Calculated properties

Ti4TaC2N3 (R3m); PET-MAD-S 1.6 (machine-learned potential); lowest optical phonon at the zone centre (negative if imaginary): 98.12 cm⁻¹
ordered AlP0.75As0.25 (No. 8); GFN1-xTB (tight binding); lowest optical phonon at the zone centre (negative if imaginary): 72.85 cm⁻¹